Na₄S₈UY₃ (space group R3̄m, #166)
functional: r2SCAN shifted to the HSE06 gap
long-wavelength refractive index: 2.39
high-frequency dielectric constant ε_∞: 5.73
refractive index n (λ = 589 nm): 1.99
Δn (long-wavelength limit): 0.332
birefringence (λ = 589 nm): 0.221
lowest photon energy with direct absorption coefficient α_dir ≥ 1 μm⁻¹: 1.07 eV

Bi₂O₂Se₃Sr₂ (space group C2/m, #12)
functional: r2SCAN shifted to the HSE06 gap
long-wavelength refractive index: 2.98
high-frequency dielectric constant ε_∞: 8.85
refractive index n (λ = 589 nm): 3.66
Δn (long-wavelength limit): 0.942
birefringence (λ = 589 nm): 1.705
lowest photon energy with direct absorption coefficient α_dir ≥ 1 μm⁻¹: 1.82 eV